Calculated properties

Ba4Sb2O9 [P63/mmc]
functional: DFT-HSE06
high-frequency dielectric constant ε∞: 3.38
RI: 1.84
birefringence magnitude: 0.027
sub-gap reflectivity R: 0.087
electronic polarisability: 27.9 Å³ per formula unit

Ta3Sb(PO4)6 [R3, rhombohedral]
functional: DFT-r2SCAN
remark: signs depend on the cell's orientation
piezo coefficient d11: -4.5 pC/N
piezo coefficient d14: -3.0 pC/N
piezo coefficient d15: 3.2 pC/N
piezo coefficient d22: -6.9 pC/N
piezo coefficient d31: -1.8 pC/N
piezo coefficient d33: 2.8 pC/N

GePO3F [P2_1/c, monoclinic], for T = 300 K
functional: r2SCAN+rVV10
phonon thermal conductivity: 1.7 W m⁻¹ K⁻¹
κL (isotopically pure): 1.7 W m⁻¹ K⁻¹
lattice thermal conductivity κL for 100 nm grains: 1.5 W m⁻¹ K⁻¹
lattice heat diffusivity: 0.86 mm²/s
constant-volume heat capacity: 2.02 MJ/(m³ K)
heat-capacity-weighted anharmonic linewidth (% of frequency): 3.3

Er(SeO3)F [P2_1/c, monoclinic], for T = 600 K
functional: DFT-r2SCAN
third- to second-order force ratio F3/F2 in percent at classical thermal displacements: 21
% of heat-carrying phonon scattering from 4ph processes: 12
percentage of lattice thermal conductivity from wave-like tunnelling: 26

Zn3In2Se6 [R3, rhombohedral], for T = 600 K
functional: r2SCAN+rVV10
third- to second-order force ratio F3/F2 in percent at classical thermal displacements: 29
% of heat-carrying phonon scattering from 4ph processes: 17
percentage of lattice thermal conductivity from wave-like tunnelling: 7

ZnAs2O4 [P2_1/c, monoclinic], for T = 300 K
functional: r2SCAN+rVV10
median phonon group velocity (heat-carrying modes, minimum-κ direction): 1.6 km/s
median phonon lifetime (heat-carrying modes, minimum-κ direction): 23 ps

K2NaGaAs2 [Ibam]
functional: r2SCAN+SOC
900 K conductivity-to-relaxation-time ratio (undoped): 0.0013 ×10¹⁸ per Ω m s

PbS3 [P2_1/m, monoclinic]
functional: r2SCAN+rVV10
remark: has imaginary modes
most negative phonon frequency: -21 cm⁻¹
highest phonon frequency ω_max: 713 cm⁻¹